Simulation summary

ScPtIn (space group P-62m), after r2SCAN structural relaxation | r2SCAN+SOC | ballistic conductance per area (across the (0001) plane) 0.494 ×10¹⁵ S/m² | ballistic conductance per area (across the (10-10) plane) 0.323 ×10¹⁵ S/m² | ballistic conductance per area (across the (11-20) plane) 0.319 ×10¹⁵ S/m² | ballistic conductance per area (across the (10-11) plane) 0.502 ×10¹⁵ S/m²
Nb3Te4 (space group P63/m), r2SCAN structure | r2SCAN (remark: without dispersion, so weakly bound layers or chains may lie too far apart) | ballistic conductance per area (across the (0001) plane) 0.301 ×10¹⁵ S/m² | ballistic conductance per area (across the (10-10) plane) 0.0423 ×10¹⁵ S/m² | ballistic conductance per area (across the (11-20) plane) 0.0419 ×10¹⁵ S/m² | ballistic conductance per area (across the (10-11) plane) 0.280 ×10¹⁵ S/m²
PtAg3 (space group Pm-3m) | r2SCAN+SOC (remark: not checked against measurements) | ballistic conductance per area (across the (001) plane) 0.655 ×10¹⁵ S/m² | ballistic conductance per area (across the (110) plane) 0.694 ×10¹⁵ S/m² | ballistic conductance per area (across the (111) plane) 0.686 ×10¹⁵ S/m² | ballistic conductance per area (mean over all planes) 0.672 ×10¹⁵ S/m²
CaIr3Si7 (space group R-3c), after r2SCAN structural relaxation | PBEsol | ballistic conductance per area (across the (0001) plane) 0.186 ×10¹⁵ S/m² | ballistic conductance per area (across the (10-10) plane) 0.268 ×10¹⁵ S/m² | ballistic conductance per area (across the (11-20) plane) 0.271 ×10¹⁵ S/m² | ballistic conductance per area (across the (10-11) plane) 0.260 ×10¹⁵ S/m²
C14 Laves phase CaCd2, after r2SCAN structural relaxation | LAK | ballistic conductance per area (across the (0001) plane) 0.347 ×10¹⁵ S/m² | ballistic conductance per area (across the (10-10) plane) 0.369 ×10¹⁵ S/m² | ballistic conductance per area (across the (11-20) plane) 0.386 ×10¹⁵ S/m² | ballistic conductance per area (across the (10-11) plane) 0.390 ×10¹⁵ S/m²
YIrGe2 (space group Immm), r2SCAN structure, axes a < b < c | PBEsol | ballistic conductance per area (across the (001) plane) 0.187 ×10¹⁵ S/m² | ballistic conductance per area (across the (100) plane) 0.429 ×10¹⁵ S/m² | ballistic conductance per area (across the (010) plane) 0.200 ×10¹⁵ S/m² | ballistic conductance per area (across the (110) plane) 0.406 ×10¹⁵ S/m² | ballistic conductance per area (across the (101) plane) 0.423 ×10¹⁵ S/m² | ballistic conductance per area (across the (011) plane) 0.199 ×10¹⁵ S/m²
L12 YPd3 (space group Pm-3m), after r2SCAN structural relaxation | PBEsol | ballistic conductance per area (across the (001) plane) 0.473 ×10¹⁵ S/m² | ballistic conductance per area (across the (110) plane) 0.517 ×10¹⁵ S/m² | ballistic conductance per area (across the (111) plane) 0.548 ×10¹⁵ S/m²
gamma-ZrNiH3, r²SCAN geometry, a < c < b setting | r2SCAN+SOC | ballistic conductance per area (across the (001) plane) 0.505 ×10¹⁵ S/m² | ballistic conductance per area (across the (100) plane) 0.563 ×10¹⁵ S/m² | ballistic conductance per area (across the (010) plane) 0.458 ×10¹⁵ S/m² | ballistic conductance per area (across the (110) plane) 0.565 ×10¹⁵ S/m² | ballistic conductance per area (across the (101) plane) 0.578 ×10¹⁵ S/m² | ballistic conductance per area (across the (011) plane) 0.491 ×10¹⁵ S/m²
BaGe (space group Cmcm), r2SCAN structure, axes c < a < b | LAK | ballistic conductance per area (across the (001) plane) 0.107 ×10¹⁵ S/m² | ballistic conductance per area (across the (100) plane) 0.0722 ×10¹⁵ S/m² | ballistic conductance per area (across the (010) plane) 0.0390 ×10¹⁵ S/m² | ballistic conductance per area (across the (110) plane) 0.0711 ×10¹⁵ S/m² | ballistic conductance per area (across the (101) plane) 0.0956 ×10¹⁵ S/m² | ballistic conductance per area (across the (011) plane) 0.102 ×10¹⁵ S/m²
MoPt2 (space group Immm) | LAK (remark: not checked against measurements; the lattice has imaginary phonons at 295 K in one or more functionals) | ballistic conductance per area (across the (111) plane) 1.06 ×10¹⁵ S/m² | ballistic conductance per area (mean over all planes) 0.888 ×10¹⁵ S/m²
Li2CdSn (space group Fm-3m), after r2SCAN structural relaxation | PBEsol (remark: the lattice has imaginary phonons at 295 K in one or more functionals) | ballistic conductance per area (across the (001) plane) 0.586 ×10¹⁵ S/m² | ballistic conductance per area (across the (110) plane) 0.650 ×10¹⁵ S/m² | ballistic conductance per area (across the (111) plane) 0.665 ×10¹⁵ S/m²
SnNb3S6 (space group P6_3/mcm), after r2SCAN structural relaxation | r2SCAN+SOC | ballistic conductance per area (across the (0001) plane) 0.0389 ×10¹⁵ S/m² | ballistic conductance per area (across the (10-10) plane) 0.249 ×10¹⁵ S/m² | ballistic conductance per area (across the (11-20) plane) 0.249 ×10¹⁵ S/m² | ballistic conductance per area (across the (10-11) plane) 0.236 ×10¹⁵ S/m²
α-ThSi2-type lanthanum digermanide, after r2SCAN structural relaxation | r2SCAN+SOC | ballistic conductance per area (across the (001) plane) 0.404 ×10¹⁵ S/m² | ballistic conductance per area (across the (100) plane) 0.341 ×10¹⁵ S/m² | ballistic conductance per area (across the (110) plane) 0.370 ×10¹⁵ S/m² | ballistic conductance per area (across the (101) plane) 0.353 ×10¹⁵ S/m² | ballistic conductance per area (across the (111) plane) 0.375 ×10¹⁵ S/m²
SrNiSi3 (space group I4mm), r2SCAN structure | HSE06 | ballistic conductance per area (across the (001) plane) 0.341 ×10¹⁵ S/m² | ballistic conductance per area (across the (100) plane) 0.527 ×10¹⁵ S/m² | ballistic conductance per area (across the (110) plane) 0.544 ×10¹⁵ S/m² | ballistic conductance per area (across the (101) plane) 0.513 ×10¹⁵ S/m² | ballistic conductance per area (across the (111) plane) 0.535 ×10¹⁵ S/m²
Li2RhGa (space group F-43m) | LAK (remark: not checked against measurements) | ballistic conductance per area (across the (001) plane) 0.820 ×10¹⁵ S/m² | ballistic conductance per area (across the (110) plane) 0.776 ×10¹⁵ S/m² | ballistic conductance per area (across the (111) plane) 0.778 ×10¹⁵ S/m² | ballistic conductance per area (mean over all planes) 0.795 ×10¹⁵ S/m²
Li2AgSn (space group Fm-3m), after r2SCAN structural relaxation | HSE06 (remark: the lattice has imaginary phonons at 295 K in one or more functionals) | ballistic conductance per area (across the (001) plane) 0.671 ×10¹⁵ S/m² | ballistic conductance per area (across the (110) plane) 0.703 ×10¹⁵ S/m² | ballistic conductance per area (across the (111) plane) 0.713 ×10¹⁵ S/m²
Y11Ni4In9 (space group Cmmm), r2SCAN cell and atomic positions, with b > a > c | PBEsol | ballistic conductance per area (across the (001) plane) 0.383 ×10¹⁵ S/m² | ballistic conductance per area (across the (100) plane) 0.193 ×10¹⁵ S/m² | ballistic conductance per area (across the (010) plane) 0.168 ×10¹⁵ S/m² | ballistic conductance per area (across the (110) plane) 0.188 ×10¹⁵ S/m² | ballistic conductance per area (across the (101) plane) 0.378 ×10¹⁵ S/m² | ballistic conductance per area (across the (011) plane) 0.381 ×10¹⁵ S/m²
D024 ZrPt3 (space group P6_3/mmc), after r2SCAN structural relaxation | PBEsol | ballistic conductance per area (across the (0001) plane) 0.155 ×10¹⁵ S/m² | ballistic conductance per area (across the (10-10) plane) 0.0927 ×10¹⁵ S/m² | ballistic conductance per area (across the (11-20) plane) 0.0926 ×10¹⁵ S/m² | ballistic conductance per area (across the (10-11) plane) 0.109 ×10¹⁵ S/m²
Ti2Sn3 (space group Cmce), r²SCAN geometry, a < c < b setting | LAK | ballistic conductance per area (across the (111) plane) 0.237 ×10¹⁵ S/m²
ScAgSn (space group P-62m), r2SCAN structure | r2SCAN+SOC | ballistic conductance per area (across the (0001) plane) 0.137 ×10¹⁵ S/m² | ballistic conductance per area (across the (10-10) plane) 0.0869 ×10¹⁵ S/m² | ballistic conductance per area (across the (11-20) plane) 0.0844 ×10¹⁵ S/m² | ballistic conductance per area (across the (10-11) plane) 0.127 ×10¹⁵ S/m²
gallium (space group Cmcm) | r2SCAN+SOC (remark: not checked against measurements; the lattice has imaginary phonons at 295 K in one or more functionals) | ballistic conductance per area (across the (001) plane) 1.22 ×10¹⁵ S/m² | ballistic conductance per area (across the (100) plane) 0.896 ×10¹⁵ S/m² | ballistic conductance per area (across the (010) plane) 0.975 ×10¹⁵ S/m² | ballistic conductance per area (across the (110) plane) 0.914 ×10¹⁵ S/m² | ballistic conductance per area (across the (101) plane) 1.09 ×10¹⁵ S/m² | ballistic conductance per area (across the (011) plane) 1.16 ×10¹⁵ S/m²
RuSb (space group Pnma) | RPBE (remark: not checked against measurements) | ballistic conductance per area (across the (001) plane) 0.554 ×10¹⁵ S/m² | ballistic conductance per area (across the (100) plane) 0.528 ×10¹⁵ S/m² | ballistic conductance per area (across the (010) plane) 0.697 ×10¹⁵ S/m² | ballistic conductance per area (across the (110) plane) 0.680 ×10¹⁵ S/m² | ballistic conductance per area (across the (101) plane) 0.511 ×10¹⁵ S/m² | ballistic conductance per area (across the (011) plane) 0.701 ×10¹⁵ S/m²
SrPdIn2 (space group Cmcm), r²SCAN geometry, a < c < b setting | HSE06 | ballistic conductance per area (across the (111) plane) 0.401 ×10¹⁵ S/m²
CsCl-type LaZn (space group Pm-3m), after r2SCAN structural relaxation | HSE06 (remark: the lattice has imaginary phonons at 295 K in one or more functionals) | ballistic conductance per area (across the (001) plane) 0.545 ×10¹⁵ S/m² | ballistic conductance per area (across the (110) plane) 0.602 ×10¹⁵ S/m² | ballistic conductance per area (across the (111) plane) 0.615 ×10¹⁵ S/m²